Within r²SCAN+U, SrLaFe2O6 in C2/m is found to have an O2 release energy of 1.44 eV per molecule and a mass of O2 liberated in step 1 per unit mass of starting material of 1.8 %.